[r2SCAN] HfZr4Ti2N7 (space group Cm, #8): near-Fermi-level density of states (DOS, window half-width ≈ 0.4 eV) = 0.358 states/eV per atom
[GFN1-xTB (tight binding)] W3ZrS8 (space group P-6m2, #187), substitutional Bi on the S site (Bi_{S}) (site 1 of 4), 1 in 24 (remark: doubtful: it relaxed to a cell whose proportions differ from the given one's by over 8%): near-Fermi-level density of states (DOS, window half-width ≈ 0.4 eV) = 0.324 states/eV per atom